Simulation summary

Task: estimate the PET-MAD-S 1.6 (machine-learned potential) result for a Mg dopant on an In site (Mg_In) in HfPd2In (No. 123) (+1.6% biaxial strain in the (001) plane (indexed on the ordered cell), 1 in 8).
Answer: substitution energy -0.25 eV

Q: What does DFT-LDA give for a two-dimensional crystal of GeSeTe (No. 156) (1-layer slab) (remark: doubtful)?
A: The electron work function is 5.27 eV.

Task: estimate the r2SCAN meta-GGA result for FeNi5Pt (No. 44) (remark: doubtful: it includes the strain energy of another functional's geometry).
Answer: ΔEf -0.07 eV atom⁻¹

Task: estimate the r2SCAN meta-GGA result for MoInO4 (No. 14).
Answer: net magnetization 0.16 Bohr magnetons per atom

Q: What does r²SCAN-L give for CaYSe2 (R-3m)?
A: The electronic density of states near the Fermi level (within about 0.4 eV) is 0.386 states/eV per atom.

Task: estimate the WC result for a Tl dopant on an In site (Tl_In) in ZnIn2 (No. 225) (1 of 16 replaced) (remark: doubtful).
Answer: electronic density of states near the Fermi level (within about 0.4 eV) 0.328 states/eV per atom

Q: What does vdW-DF2 give for neutral Ir on the Sc site (Ir_Sc) (14-fold site) in Sc3Ir2Zn (No. 123) (24-site supercell)?
A: The electronic density of states near the Fermi level (within about 0.4 eV) is 0.518 states/eV per atom.

Q: What does r2SCAN meta-GGA give for Pd13Ni2 (No. 2)?
A: The length of lattice vector a is 4.741 Å, the cell length b is 6.706 Å, the lattice constant c is 7.263 Å, the ρ is 11.43 g/cm³, the mean NN distance is 2.684 Å and the shortest interatomic distance is 2.636 Å.

Task: estimate the HSE06 hybrid DFT result for the (001) face of NaP (No. 19) (film thickness 10.0 Å).
Answer: surface energy per unit area 0.31 J/m^2

Q: What does r²SCAN+D3(BJ)-ATM give for a C dopant on an O site (C_O) (site 2 of 4) in mcbirneyite (Cu3V2O8) (1 of 16 replaced) (remark: doubtful: it includes the strain energy of another functional's geometry)?
A: The substitution energy is 4.83 eV.

Q: What does DFT (PBEsol) give for ScAuIn (P-6m2)?
A: The volume is 20.0 Å^3/atom.

Q: What does r²SCAN+D4 give for the (11-20) face of NaHS (No. 160) (film thickness 6.6 Å)?
A: The VBM depth below vacuum is 5.58 eV.

Q: What does r2SCAN meta-GGA give for K5LiSbAs (No. 160)?
A: The K0 is 15 GPa.

Task: estimate the optB88-vdW result for Nb3Pd2 (No. 139).
Answer: electronic density of states near the Fermi level (within about 0.4 eV) 0.756 states/eV per atom

Task: estimate the HSE12 result for Ti2Ir2SiGe (No. 31).
Answer: theoretical Eg 0.00 eV

Q: What does DFT-LDA give for the (110) face of BaYAg2 (No. 123) (film thickness 5.3 Å) (remark: doubtful: it includes the strain energy of another functional's geometry)?
A: The surface energy per unit area is 0.92 J/m^2.

Q: What does DFT (PBEsol) give for the (110) face of HfVAu4 (No. 123) (film thickness 7.4 Å)?
A: The surface energy per unit area is 1.34 J/m^2.

Q: What does DFT (PBEsol) give for a neutral Mo vacancy in V2Mo2Al3 (R-3m) (28-atom cell)?
A: The electronic density of states near the Fermi level (within about 0.4 eV) is 0.642 states/eV per atom.

Q: What does DFT-LDA give for SrRu2GeP (I4mm)?
A: The electronic density of states near the Fermi level (within about 0.4 eV) is 0.451 states/eV per atom.

Task: estimate the r²SCAN+SOC result for Ag substituting for Zn in Sc4ZrZn (P4/mmm) (1 in 4).
Answer: electronic density of states near the Fermi level (within about 0.4 eV) 1.251 states/eV per atom

Q: What does DFT (PBEsol) give for Ti6MoWFe4 (No. 139)?
A: The theoretical Eg is 0.00 eV.

Q: What does DFT (PBEsol) give for a neutral Sr vacancy defect (Vac_Sr) in SrRuZnP (No. 129) (32-atom supercell, referenced to the pure elements)?
A: The ΔEf is 2.72 eV.

Q: What does DFT-LDA give for Ga2Al2NP3 (No. 8) (remark: doubtful: the gap is so narrow that the bands may be inverted)?
A: The CBM effective mass is 0.33 mₑ.

Q: What does r2SCAN meta-GGA give for a neutral C interstitial in MnPdNi2 (P4/mmm) (32-atom cell)?
A: The electronic density of states near the Fermi level (within about 0.4 eV) is 0.579 states/eV per atom, the degree of spin polarisation around EF is -37.79 %, the total spin moment ms of the cell is 42.35 μ_B and the largest single-site spin moment (m_max) is 3.887 μ_B.

Task: estimate the HSE06 hybrid DFT result for a W dopant on a Ni site (W_Ni) in B2 NiAl (1 of 16 replaced).
Answer: electronic density of states near the Fermi level (within about 0.4 eV) 0.333 states/eV per atom

Task: estimate the r²SCAN+D4 result for a two-dimensional crystal of LiZnCl3 (No. 12) (thickness of 2 layers).
Answer: theoretical smallest direct gap 5.231 eV

Q: What does TASK give for a Sb dopant on a Mg site (Sb_Mg) (site 2 of 3) in ordered Mg0.625Zn0.375O (No. 10) (1 of 10 replaced) (remark: doubtful: a missing or small moment may come from starting with too little spin, or none)?
A: The theoretical width of the largest electronic gap close to EF is 1.815 eV and the theoretical highest occupied to lowest unoccupied eigenvalue gap is 0.000 eV.

Q: What does HISS+SOC give for the (100) surface of ScTaO4 (Pmn21) (5.9 Å film) (remark: doubtful: it includes the strain energy of another functional's geometry)?
A: The surface energy per unit area is 0.61 J/m^2.

Q: What does DFT-LDA give for a neutral Ca vacancy defect (Vac_Ca) in a sheet of CaO4Cl2 (28-site supercell)?
A: The electron work function is 4.80 eV.

Task: estimate the HSE12 result for a Na dopant on an Al site (Na_Al) in Cu3Al (No. 59) (Na doping level: 25%).
Answer: electronic density of states near the Fermi level (within about 0.4 eV) 0.216 states/eV per atom

Task: estimate the optB86b-vdW result for Zr4GeP2 (No. 11).
Answer: electronic density of states near the Fermi level (within about 0.4 eV) 0.507 states/eV per atom

Task: estimate the r2SCAN meta-GGA result for a neutral Zn vacancy defect (Vac_Zn) in Ca2Cu3Zn (No. 69) (36-site supercell).
Answer: electronic density of states near the Fermi level (within about 0.4 eV) 0.438 states/eV per atom